First-principles data

Within MACE-MPA-0 (machine-learned potential), copper cobalt bromide (Cu₂CoBr₄) (I4̄2m) (remark: without LO-TO splitting) is found to have a top optical phonon of 201 cm⁻¹.
Within TASK, the (112̄0) face of KGeVCl₆ (P312) (9.8-Å-thick slab) is found to have a largest spin moment on one atom of 2.077 μB.
Ga substituting for Co (site 2 of 2) in MnFe4Co2 (Fmm2) (25% Ga) was studied in DFT-PBEsol, where its density of states within about 0.4 eV of the Fermi level equals 1.062 states/eV per atom, its spin polarisation near the Fermi level equals 2.94 %, its net spin moment of the cell equals 23.38 μB and its largest spin moment on one atom equals 2.536 μB.
Within MACE-MPA-0+D3(BJ) (machine-learned potential), magnesium mercury oxide (Mg₅HgO₆) (C2/m) (remark: doubtful: the cell and its end members may not have kept one structure) is found to have an energy of mixing from HgO and MgO in the P3221 structure of 92.92 meV/atom.
Within DFT-r2SCAN, neutral antisite Ag on the Ge sublattice (Ag(Ge)) in InAgGeO₄ (I4̄) (28-atom simulation cell, with respect to the elemental phases) is found to have a defect formation energy of 7.44 eV.
strontium zinc fluoride (SrZn₂F₆) (P3̄1m) was studied in CAM-B3LYP, where its volume equals 14.3 Å³ per atom.
Within r2SCAN+D3(BJ), a two-dimensional (2D) nanosheet of CuS₂C₂O₆F₆ (P1̄) (1L nanosheet) is found to have an ionization potential of 6.91 eV.
Within SevenNet-l3i5 (machine-learned potential), titanium palladium germanide (TiPdGe) (P6̄m2) (remark: without LO-TO splitting) is found to have a top optical phonon of 237 cm⁻¹.